Simulation summary

tetragonal Ta4Mo3 [#139] by r²SCAN → lowest optical phonon frequency at Γ (imaginary shown as negative) 45.33 cm-1